Simulation summary

| Crystal | Symmetry | Method | Bulk modulus [GPa] |
|---|---|---|---|
| GdSF | P4/nmm | PBE | 100 |